Computed values

According to PET-OMAD-S (machine-learned potential), 2H-BaNiO3 [P63/mmc] (+3% biaxial strain in the (0001) plane, other dimensions held) has an E<sub>strain</sub> of 15.25 meV per atom and an average in-plane stress (σ<sub>xx</sub> + σ<sub>yy</sub>)/2 (tensile > 0) of 5.738 GPa.

According to PET-OMat-S (machine-learned potential), CuTiHf [I4mm, #107] (-3% uniaxial strain along [100]) has an E<sub>strain</sub> of 6.572 meV per atom and a uniaxial tensile stress (negative in compression) of -4.077 GPa.

According to GFN1-xTB (tight binding), GaAs [P42/mnm] (+1.2% biaxial strain in the (001) plane) has an E<sub>strain</sub> of 2.036 meV per atom and an average in-plane stress (σ<sub>xx</sub> + σ<sub>yy</sub>)/2 (tensile > 0) of 1.069 GPa.

At the PET-MAD-S 1.6 (machine-learned potential) level, GaNbO4 [C2/m] (+0.75% biaxial strain in the (001) plane) shows an E<sub>strain</sub> of 1.437 meV per atom and an average in-plane stress (σ<sub>xx</sub> + σ<sub>yy</sub>)/2 (tensile > 0) of 2.453 GPa.

According to rVV10, 3R-tungsten disulfide [R3m, #160] (+4.5% shear strain between [11-20] and [0001]) has an E<sub>strain</sub> of 1.687 meV per atom and a shear stress component of 0.638 GPa.

According to r2SCAN, ordered CdS<sub>0.6</sub>Te<sub>0.4</sub> [I-4m2, #119] (-2.25% uniaxial strain along [001]) has an E<sub>strain</sub> of 0.946 meV per atom and a uniaxial tensile stress (negative in compression) of -0.446 GPa.

According to MS-PBEl, aluminum tetraoxycarbide [Cmc2<sub>1</sub>, #36] (-0.5% biaxial strain in the (001) plane) has an E<sub>strain</sub> of 0.551 meV per atom and an average in-plane stress (σ<sub>xx</sub> + σ<sub>yy</sub>)/2 (tensile > 0) of -1.250 GPa.

At the GFN1-xTB (tight binding) level, 3C-SiC [F-43m] (+1% biaxial strain in the (110) plane) shows an E<sub>strain</sub> of 3.216 meV per atom and an average in-plane stress (σ<sub>xx</sub> + σ<sub>yy</sub>)/2 (tensile > 0) of 4.511 GPa.

At the HSE06 level, ZrIrZnIn [F-43m] (+1% uniaxial strain along [110]) shows an E<sub>strain</sub> of 0.266 meV per atom and a uniaxial tensile stress (negative in compression) of 0.534 GPa.

According to PET-OMat-S+D3(BJ) (machine-learned potential), chalcostibite CuSbS2 [Pnma] (-0.8% biaxial strain in the (001) plane) has an E<sub>strain</sub> of 0.790 meV per atom and an average in-plane stress (σ<sub>xx</sub> + σ<sub>yy</sub>)/2 (tensile > 0) of -0.795 GPa.

According to PBEsol, chalcopyrite zinc silicon phosphide [I-42d, #122] (-1% biaxial strain in the (100) plane) has an E<sub>strain</sub> of 2.002 meV per atom and an average in-plane stress (σ<sub>xx</sub> + σ<sub>yy</sub>)/2 (tensile > 0) of -1.553 GPa.

At the PET-MAD-S 1.6 (machine-learned potential) level, orthorhombic PtSi [Pnma] (+6.75% shear strain between [010] and [100]) shows an E<sub>strain</sub> of 6.916 meV per atom and a shear stress component of 2.171 GPa.

At the BEEF-vdW level, ordered Rb<sub>0.8</sub>K<sub>0.2</sub>H [R-3m, #166] (-3% biaxial strain in the (0001) plane) shows an E<sub>strain</sub> of 4.502 meV per atom and an average in-plane stress (σ<sub>xx</sub> + σ<sub>yy</sub>)/2 (tensile > 0) of -0.839 GPa.

At the r2SCAN level, ordered LiCl<sub>0.75</sub>Br<sub>0.25</sub> [Pm-3m, #221] (-1.2% biaxial strain in the (001) plane) shows an E<sub>strain</sub> of 1.034 meV per atom and an average in-plane stress (σ<sub>xx</sub> + σ<sub>yy</sub>)/2 (tensile > 0) of -0.805 GPa.

According to PBEsol, Al6PAs5 [C222] (+1.5% biaxial strain in the (001) plane) has an E<sub>strain</sub> of 3.293 meV per atom and an average in-plane stress (σ<sub>xx</sub> + σ<sub>yy</sub>)/2 (tensile > 0) of 1.571 GPa.

According to r²SCAN+D3(BJ), chalcopyrite magnesium germanium phosphide (+0.8% uniaxial strain along [001]) has an E<sub>strain</sub> of 0.190 meV per atom and a uniaxial tensile stress (negative in compression) of 0.355 GPa.